DFT results

CsRbLi2Mo2O8 [P3] / DFT-PBEsol / transverse speed of sound in a polycrystal: 1.700 km/s / elastic Debye temperature: 214.0 K